- Mg2Al3GaTe8 (C2): revTPSS (remark: doubtful: it includes the strain energy of another functional's geometry) mixing energy relative to MgGa2Te4 and MgAl2Te4 in the I-4 structure 1.032 meV atom⁻¹